Crystal & Space group & Method & Calculated E_g [eV] \\
\hline
Zr2InN & R-3m, #166 & HSE12s & 0.00 \\